{"formula": "the aqueous cleavage of the Si-Ge bond of Si(GeH3)2(OH)-GeH3 (a cluster model of SiGe) by OH⁻", "case": "3 further explicit waters, etchant at 1 mol/L, associative path", "xc": "LC-ωPBE-D3(BJ)/SMD//B3LYP-D4", "remark": "this method missed its lab check", "Gibbs free energy of the reactant complex relative to the separated reactants at 25 °C [kJ/mol]": -12.1, "Gibbs free energy of the first transition state (Si-O bond formation) relative to the separated reactants at 25 °C [kJ/mol]": 52.3, "free-energy difference at 25 °C (first intermediate, an adduct, minus separated reactants) [kJ/mol]": 26.7, "free energy of the second transition state (Si–Ge bond breaking) relative to the isolated reactants at 25 °C [kJ/mol]": 38.7, "free energy of intermediate 2, with the bond cleaved and a new group on the centre, relative to the isolated reactants at 25 °C [kJ/mol]": 3.5, "Gibbs free energy change at 25 °C from the isolated reactants to the third transition state (transfer of hydrogen) [kJ/mol]": 8.5}